AgSnTeSe in #166 | r²SCAN+rVV10 | mean atomic volume 27 Å3/atom